Simulation summary

## Cu₂SeSiTe₂ (Cmc2₁)
r2SCAN results
field gradient Vzz (Cu): 1.80 ×10²¹ V/m²
field gradient's asymmetry (Cu): 0.30
quadrupole coupling size (Cu): 9.59 MHz
highest NQR line (Cu): 4.86 MHz
field gradient Vzz (Si): -3.21 ×10²¹ V/m²
field gradient's asymmetry (Si): 0.76

## FrCr(CO3)2 (R-3)
r²SCAN+U results
electron mass (in the ab plane): 2.6 m_e